DFT results

When the reaction MoOF4 → MoOF3* + F* on Cu2O(100) with 5.6 bridging OH per 100 Å² (model for the native oxide on copper) (1.43 nm² cell, gas at 10 Pa) is calculated with transition-state theory on r2SCAN+rVV10 (remark: this method missed its lab check on sticking probabilities; a lower path may exist; an electron probably moves on adsorption; with estimated vibrations), the log10 of the forward prefactor in s⁻¹ at 250 °C, with the adsorbed state as the initial state is 13.0 and the base-10 logarithm of the unimolecular rate constant from the adsorbed state in s⁻¹ at 250 °C is 3.7. When an O atom (neighbours Zn at 2.01 Å (which has 4 O), Zn at 2.03 Å (4 O), Zn at 2.03 Å (4 O), Zn at 2.04 Å (4 O); 1.97 Å from the defect) at an O vacancy (charge +1; the missing O was bonded to 4 Zn; nearest metals Zn at 1.8 Å, Zn at 1.9 Å, Zn at 2.0 Å, Zn at 3.0 Å and Zn at 3.3 Å) in amorphous In-Ga-Zn oxide (In:Ga:Zn = 1:1:4) is calculated with r²SCAN (remark: not checked against measurements; a learned potential made the glass; it may ionize in a larger cell; this form is never the stable one in HSE06), the isotropic ¹⁷O hyperfine constant a_iso is -50.8 MHz, the smallest-magnitude principal component of the oxygen-17 hyperfine interaction is -46.5 MHz, the oxygen-17 principal hyperfine parameter A of intermediate magnitude is -46.7 MHz and the ¹⁷O HFC tensor principal value of greatest magnitude is -59.2 MHz. When the gas-phase reaction SnMe2(OMe)2 → SnMe2(OMe) + OMe is calculated with ωB97M(2)//PBE0-D3(BJ) (remark: not checked against measurements), the bond dissociation enthalpy, ΔH_298 is 343.5 kJ/mol. When the gas-phase reaction Zn(OSiMe3)2 → Zn(OSiMe3) + OSiMe3 is calculated with PBE0-D3(BJ) (remark: not checked against measurements), the bond dissociation enthalpy, ΔH_298 is 412.3 kJ/mol and the entropy of reaction, ΔS_rxn (T = 298 K, P = 1 bar) is 178 J/(mol K). We ran PBEsol on h-BN-like AlN with 41.7% Gd substitution on the cation sublattice, layers constrained to be planar (stress-free, one quasi-random Al28Gd20N48 cell) (remark: not checked against measurements) and found that its energy relative to the wurtzite-type (B4) structure is 166.0 meV per formula unit. When interstitial H in wurtzite BeO in P63mc (charge +1, no free-carrier scattering, 1e20 defects/cm³, averaged over directions) is calculated with HSE06 (partly with r2SCAN force constants) + T-matrix and Boltzmann transport (remark: the same calculation in r2SCAN missed its lab check on dopants that give free carriers; the defect's scattering is probably a little low; rough, as an atom is too loosely held to be harmonic), the κL (300 K, boundary MFP 20 nm) is 45.0 W m-1 K-1, the κL (300 K, boundary MFP 100 nm) is 96.3 W m-1 K-1 and the κL (300 K, boundary MFP 1000 nm) is 146 W m-1 K-1. We ran rev-vdW-DF2 on monolayer H-MoTe2 on a polar monolayer of CuInP2S6 (√3×√3 on 1×1 cells, rotated by 30°, the polar layer strained to fit, the polar layer's dipole away from H-MoTe2, which lies on its side without the Cu) (remark: not checked against measurements) and found that its interlayer binding energy Eb is 19.87 meV Å⁻², its interlayer separation measured between the facing planes of atoms is 3.290 Å and its vacuum-to-vacuum electrostatic potential step (top minus bottom) is -0.339 V. We ran PBEsol on HfO2 in the polar orthorhombic phase (space group Pca2_1, No. 29) with uncompensated V_O on 3.12% of O sites ((001) film at 0% biaxial strain, Hf32O62 cell) (remark: not checked against measurements) and found that its one third of the trace of the static dielectric tensor at fixed strain is 22.5, its out-of-plane static dielectric constant at fixed strain is 22.4, its tr(ε∞)/3 is 5.54, its ε11^S (static, a = long axis) is 20.3, its b-axis static k value at fixed strain is 24.9 and its εcc(0) at fixed strain, c being the polar axis is 22.4. When the 30° Shockley partial in CdTe in F-43m (Burgers vector 1/6⟨112⟩, line along ⟨110⟩, glide plane (111), core structure: shuffle set, without the glide set's core column, dipole array with cores 21 Å apart) is calculated with HSE06 on r2SCAN geometries (remark: not checked against measurements; the cell has little or no gap, so it may not be converged), the total energy per unit length of dislocation line, E_core + Eel + ESF, Cd/Te core average is 0.453 eV/Å. We ran rev-vdW-DF2 on a bilayer of α-In2Se3-type In2S3 (fourfold side down) on α-In2Se3-type In2S3 (fourfold side up) in AcBbA AcCbA stacking (sites lettered from the bottom, anions in capitals) (remark: not checked against measurements; a layer's own planes slip at some shifts, so it may keep its form only by symmetry; sensitive to the choice of valence shells) and found that its energy relative to AcBbA BaAcB stacking is 86.13 meV per unit cell and its interlayer separation measured between the facing planes of atoms is 3.689 Å. When a C atom (in C6H6, which has no bond to the surface; bonded to H and 2 C; one of 6 alike) of reacted Mo(C6H6)2 (split into C6H6Mo (on Mo and O) and C6H6 (with no bond to the surface)) on Mo(110), with half a layer of O in threefold hollows (2×1) (coverage 0.89 per nm²) is calculated with r2SCAN ΔSCF on r2SCAN+rVV10 geometries (remark: its lab check passed, but had no case like this; other products may be lower; a charge-transfer final state, so the main line may lie higher), the C 1s core-level binding energy (CLBE, Fermi-level reference, aligned to one measured peak) is 284.45 eV. We ran ωB97M-V/SMD//B3LYP-D4 on the aqueous cleavage of the Ti-N bond of Ti(OOH)(OH)2-NHTi(OH)3 (a cluster model of titanium nitride in peroxide) by acid hydrolysis with H3O⁺ (3 further explicit waters, etchant at 1 mol/L, hydrolysis) (remark: this method missed its lab check; the metal has fewer neighbors than in many solids, so may react far more easily than its film; the metal may hold too few waters; ωB97M-V's barriers on metals are below measured ones; forms with a further bridge, which can be much lower, were left out) and found that its gas-phase electronic term ΔE‡_gas of the Gibbs energy of activation at 25 °C is 22.6 kJ/mol, its continuum solvation component of the Gibbs free energy barrier at 25 °C is 17.6 kJ/mol, its ZPE part of the Gibbs barrier (25 °C) is -6.2 kJ/mol, its thermal enthalpy contribution to ΔG‡ at 25 °C is -2.9 kJ/mol and its activation entropy term −TΔS‡ at 25 °C is 6.8 kJ/mol. When an ordered monolayer of the thiol C8H18S (R-SH → RS* + ½ H2, R = octyl) on bare Cu(111) surface (5.21 molecules per nm², 2 per cell) is calculated with BEEF-vdW on rev-vdW-DF2 geometries (remark: not checked against measurements; without the metal adatoms that real thiolates bind), the grafting energy per molecule from the vapour onto the ungrafted surface (favourable when negative) is -1.11 eV. We ran HSE06-D3(BJ)//r2SCAN+rVV10 on the reaction [C6H5N]H* + Ru(EtCp)2 → [C6H5N]Ru(EtCp)* + EtCpH (Ru(EtCp)2 = bis(ethylcyclopentadienyl)ruthenium) at a full inhibitor layer of aniline (bound by aniline + OH* → C6H6N* + H2O; 2.7 per nm²), less one molecule per cell, on amorphous TiO2 film surface with an areal OH density of 4.1/nm² (1.46 nm² cell) (remark: not checked against measurements; one patch of a glass that a learned potential made; the separated products may be too high) and found that its overall reaction energy, separated reactants to separated products is 1.03 eV. When one chlorine atom per cell adsorbed on CsCl-type NiAl(110) (93 Å² surface cell) is calculated with r²SCAN, the mean Al-Cl bond length between added atoms and substrate is 2.32 Å and the mean Ni-Cl bond length between added atoms and substrate is 2.45 Å. When gaseous NbF4 (name: niobium tetrafluoride) is calculated with ωB97M-V without VV10//ωB97X-D3(BJ) (remark: not checked against measurements), the isotropic static electronic polarizability is 5.65 Å3. We ran r²SCAN on the Mn_Ga defect in wurtzite gallium mononitride (neutral, 4 unpaired electrons) and found that its manganese–nitrogen distance for the 2 closest nitrogen neighbors is 1.97 Å, its stretching force constant between manganese and each of its 2 nearest nitrogen atoms is 5.7 eV/Å², its distance from Mn to each of its 3rd to 4th closest N neighbors is 1.98 Å and its Mn–N stretching force constant for the 3rd to 4th nearest N atoms is 5.0 eV/Å². We ran LAK on r2SCAN geometries on an O atom (bonded to 1 In and 3 Zn; 3.45 Å from the defect) at interstitial H (charge -1; as H on metal; nearest metals Ga at 1.7 Å, Zn at 1.8 Å, Ga at 2.2 Å, Ga at 2.6 Å and In at 3.5 Å) in amorphous indium gallium zinc oxide with an atomic ratio of In:Ga:Zn = 1:3:6 (remark: such values missed their lab check; a learned potential made the glass; usually not the lowest form at this charge) and found that its ¹⁷O quadrupolar coupling constant C_Q is 2.54 MHz. We ran transition-state theory on ωB97M-V//r2SCAN+rVV10 on tetrakis(dimethylamido)hafnium adsorbed on a full inhibitor layer of trimethoxy(propyl)silane (bound by Si(nPr)(OMe)3 + H* → SiC5H13O2* + CH4O; 1.6 per nm²) on amorphous Ta2O5 film surface with an areal OH density of 4.7/nm² (1.27 nm² cell, gas at 10 Pa) (remark: not checked against measurements; one patch of a glass that a learned potential made; the slab has a lower form; with estimated vibrations) and found that its log10 θ_mol,eq (fractional, non-reactive) at 250 °C is -6.7. When the gas-phase dissociative electron attachment e⁻ + SnCl4(PMe3) → SnCl3(PMe3)⁻ + Cl is calculated with B2GP-PLYP-D3(BJ)//ωB97X-D3(BJ) (remark: not checked against measurements), the thermochemical threshold Eth(0 K) is -0.02 eV. We ran r²SCAN on Na on Cu's site in amorphous Cu50Ta50 (mean over sites) (remark: a learned potential made the glass) and found that its Bader partial charge of sodium is 0.71 e, its VB(Na) is 6.8 Å3, its magnetic moment of Na is 0.0 Bohr magnetons and its shortest interatomic distance from Na is 2.50 Å. When RuCpEt(CO)2 adsorbed on amorphous Si2N2O with 1.7 NH2, 3.4 OH and 3.4 NH per nm² (coverage 0.85 per nm², intact) is calculated with r2SCAN+rVV10 (remark: one small patch, and a learned potential made the glass; the surface is metastable, as it has a lower form), the nearest nonbonded approach of adsorbate Ru to surface H is 2.82 Å, the largest Ru-C bond length change upon adsorption is -0.022 Å and the largest change in C-C bond length on adsorption is 0.022 Å. When the reaction O-Hf(NEtMe)(OH)2* + H2O → O-Hf(OH)3* + HNEtMe (co-reactant's ligand exchange; following O-H* + Hf(NEtMe)4 → O-Hf(NEtMe)3* + HNEtMe and then O-Hf(NEtMe)3* + H2O → O-Hf(NEtMe)2(OH)* + HNEtMe and then O-Hf(NEtMe)2(OH)* + H2O → O-Hf(NEtMe)(OH)2* + HNEtMe; the grafted Hf is bonded to one O and one OH of the surface) on low-cristobalite SiO2(101) with 4.9 single silanol groups per square nanometre (1.63 nm² cell) is calculated with RPBE//r2SCAN+rVV10 (remark: not checked against measurements), the binding energy before reaction (negative if bound) is -0.09 eV, the reaction energy ΔE, separated reactants → separated products is -0.74 eV, the reaction energy ΔE, separated reactants → adsorbed products (before desorption) is -0.77 eV and the energy cost of desorbing the gaseous product from the surface is 0.03 eV. We ran rev-vdW-DF2 on the elementary step cyclo-CH(SiCl2)CHCHCHCH* → (Cp)* + SiCl2* on the Si termination of IrSi(011) (cell axes b < a < c) (remark: not checked against measurements) and found that its energy change of the surface reaction, each species adsorbed on its own is 0.39 eV.